{"formula": "additional Pt atom in F-doped silica glass (SiOF) with 7% F", "case": "in the +2 charge state, mean over the most stable site of each cell", "xc": "DFT (r2SCAN)", "remark": "the glass is a bond-switching model", "net Bader charge of Pt [e]": 0.97, "total spin magnetic moment [μB]": 0.0}
{"formula": "B1-phase Al0.75Sc0.25N with Mg occupying 2.08% and Hf occupying 2.08% of cation sites", "case": "cell and ions relaxed to zero stress, single Al34Sc12HfMgN48 SQS cell", "xc": "HSE06 on r²SCAN+rVV10 geometries", "remark": "the same calculation in r2SCAN+rVV10 missed its lab check", "energy relative to the wurtzite phase [meV per formula unit]": 149.7}
{"formula": "low-density a-InGaZnO4 (ρ = 5.53 g/cm³)", "case": "H atom (neighbours Ga at 1.60 Å (which has 3 O), Zn at 1.87 Å (4 O), In at 2.44 Å (4 O); nearest O at 2.63 and 2.65 Å) at an O vacancy holding one H (charge 0; as H on metal; the missing O was bonded to 1 In, 1 Ga and 1 Zn; nearest metals Ga at 1.7 Å, Zn at 2.2 Å, In at 2.3 Å, Ga at 2.8 Å and Ga at 3.3 Å)", "xc": "DFT (r2SCAN)", "remark": "not checked against measurements; a learned potential made the glass; it may ionize in a larger cell; this form is never the stable one in HSE06", "isotropic part of the ¹H hyperfine tensor [MHz]": 22.1, "principal ¹H hyperfine coupling constant of least magnitude [MHz]": 16.1, "principal value of A(¹H) with the second-largest magnitude [MHz]": 16.3, "principal ¹H hyperfine coupling constant of greatest magnitude [MHz]": 33.9}
{"formula": "initially clean Ir(111) after adsorption of 1.3 O atoms per nm²", "case": "reaction H2O(g) → O(surface) + H2(g), 0.76 nm^2 surface supercell", "xc": "RPBE//r²SCAN+rVV10", "remark": "r2SCAN+rVV10 missed its lab check", "ΔE_r averaged over coverage from 0 to this value [eV]": 0.90}
{"formula": "hydroxylated α-cristobalite SiO2(101) (single silanols, 4.9 OH/nm²)", "case": "reaction O-InEt2* + NH3 → O-InEt(NH2)* + C2H6 (co-reactant's ligand exchange; following O-H* + InEt3 → O-InEt2* + C2H6; the grafted In is bonded to one O and one OH of the surface), slab area 1.63 nm² per cell", "xc": "r²SCAN+rVV10", "remark": "includes a rearrangement of the surface", "ΔE_ZPE for reactant adsorption before reaction [eV]": 0.11}
{"formula": "rutile germanium(IV) oxide", "case": "(V_Ge + Si_Ge) complex, charge -2, spin 1, about C1 symmetry, nucleus: O with 2 Ge at 1.90 to 1.91 Å, with the most spin", "xc": "hybrid DFT (HSE06)", "remark": "the sign means little, as η is near 1", "quadrupolar coupling constant χ of oxygen-17 [MHz]": -13.4, "η_EFG": 0.92}
{"formula": "Mo(110)(2×1)-O at half-monolayer coverage, threefold-hollow sites", "case": "one impact of a neutral 15 eV Ar atom, incident along the normal, on a line that passes 0.97 Å from Mo 0.1 Å below the top and 1.70 Å from Mo at the top, slab at 0 K, depths below the host's highest atom, negative above it", "xc": "r²SCAN molecular dynamics", "remark": "one trajectory, not a mean", "projectile depth at 52.7 fs [Å]": -1.25, "projectile depth at 67.5 fs [Å]": -1.76, "projectile depth at 81 fs [Å]": -2.34, "projectile depth at 94.1 fs [Å]": -2.93, "projectile depth at 107 fs [Å]": -3.52, "projectile depth at 119.9 fs [Å]": -4.10}
{"formula": "Pca2₁ Hf0.5Zr0.5O2 with Ge on 3.12% and Ce on 3.12% of the cation sites", "case": "cell and ions relaxed to zero stress, single Hf15Zr15GeCeO64 SQS cell", "xc": "DFT (r2SCAN)", "remark": "not checked against measurements", "a-axis lattice constant [Å]": 5.286, "unit-cell dimension along the b axis [Å]": 5.053, "lattice parameter c [Å]": 5.087}
{"formula": "InAlP2", "sg": "P-4m2", "case": "Cr on Al's site", "xc": "DD-RSH-CAM", "remark": "this method missed its lab check on levels", "E_ZPL (electron capture, initial charge 0) [eV]": 1.72, "relaxation energy E_rel (electron capture, initial charge 0) [eV]": 0.26, "average phonon energy for electron capture in charge state 0 [meV]": 37, "lower bound on the electron–phonon coupling strength (Huang–Rhys S) for electron capture at defect charge 0": 7.1, "classical barrier for nonradiative electron capture in the 0 charge state [eV]": 2.02, "luminescence band maximum for radiative capture of an electron by the defect with charge 0 [eV]": 1.45}
{"formula": "sapphire (aluminum(III) oxide)", "case": "(N_O + Mg_Al) complex, spin-1/2 center with charge -1 and roughly C1 symmetry", "xc": "DD-PBE0 on HSE06 geometries", "sum of Al atomic spin populations [electrons]": 0.01, "sum of Mg atomic spin populations [electrons]": 0.02, "sum of N atomic spin populations [electrons]": 0.85, "sum of O atomic spin populations [electrons]": 0.12}
{"formula": "aluminium nitride", "case": "(Zr_Al + Zr_Al) complex, charge -1, spin 1/2, about Cs symmetry, nucleus: Zr with 5 N at 2.10 to 2.79 Å, part of the defect, 2.79 Å from the atom with the most spin", "xc": "hybrid DFT (HSE06)", "remark": "hardly checked against measurements for such a metal; much of the isotropic part may be the PAW potential's error; the isotropic part is numerically unsure by about 3 MHz; the orbital term is left out, and may be large; the isotropic part lacks core polarization", "⁹¹Zr principal hyperfine coupling constant of smallest magnitude [MHz]": -6.05, "zirconium-91 principal hyperfine coupling (intermediate in magnitude) [MHz]": 6.94, "largest-magnitude principal value of the ⁹¹Zr hyperfine tensor [MHz]": -42.0}
{"formula": "S-substitutional Mg in freestanding ML 2H-MoS2", "xc": "dielectric-dependent range-separated hybrid r²SCAN", "equilibrium charge state at midgap [e]": 0.00, "maximum stable charge state [e]": 1, "most negative stable charge state [e]": -1}
{"formula": "reaction SiH3Cl* → SiH3* + Cl* on Si-terminated MnP-type RhSi(011) (axes b < a < c) precovered with 4.4 PF3 per nm²", "case": "cell cross-section 1.58 nm^2", "xc": "rev-vdW-DF2", "remark": "this method missed its lab check on clean surfaces' barriers; an adsorbed state may be short-lived", "intrinsic activation energy of the surface step, from the adsorbed reactant [eV]": 1.36}
{"formula": "homogeneous gas reaction in which Co(CH2CHCH2)(CO)2 oxidatively adds CH3OH to afford CoH(CH2CHCH2)(CH3O)(CO)2", "xc": "ωB97M-V//ωB97X-D3(BJ)", "remark": "this method missed its lab check on transition metals' reaction enthalpies; a species has a lower, rearranged form; the path may end in a higher isomer of the product", "enthalpy of reaction at 298 K [kJ/mol]": 55.3, "molar Gibbs energy change on reaction at 100 °C and a pressure of 1 bar [kJ/mol]": 120.5, "molar Gibbs energy change on reaction at 200 °C and a pressure of 1 bar [kJ/mol]": 138.2, "molar Gibbs energy change on reaction at 300 °C and a pressure of 1 bar [kJ/mol]": 155.7, "molar Gibbs energy change on reaction at 400 °C and a pressure of 1 bar [kJ/mol]": 173.1}
{"formula": "amorphous indium gallium zinc oxide with an atomic ratio of In:Ga:Zn = 2:1:3", "case": "O atom (bonded to 2 Ga and 1 Zn; 3.63 Å from the defect) at an O vacancy (charge +2; the missing O was bonded to 1 Ga and 3 Zn; nearest metals Zn at 2.2 Å, Ga at 2.2 Å, Zn at 2.2 Å, Zn at 2.6 Å and Ga at 3.2 Å)", "xc": "DFT (r2SCAN)", "remark": "not checked against measurements; a learned potential made the glass; includes a lasting rearrangement of the glass; without the cell's charged background, about 0.2 eV higher per unit of positive charge; with the core hole its sign may differ", "initial-state O 1s core-level shift (CLS) from the mean O binding energy in the defect-free film [eV]": 0.49, "defect-induced initial-state shift in the O 1s binding energy of the same atom [eV]": -0.06}
{"formula": "vapor-phase protolysis WO2Cl2 + CH3C(O)OH -> WO2(CH3C(O)O)Cl + HCl", "xc": "PBE0-D3(BJ)//ωB97X-D3(BJ)", "remark": "the same calculation in ωB97M-V missed its lab check on transition metals' reaction enthalpies", "enthalpy of reaction at 298 K [kJ/mol]": 5.0}